Calculated properties

Within DD-RSH-CAM, v_H in Na₂CaP₂S₆·8H₂O [C2/c, No. 15] (at (0.14, 0.5, 0.8), Wyckoff 8f) is found to have a transition level above valence band (+1/-1) of 2.57 eV and a transition level below conduction band (+1/-1) of 3.44 eV.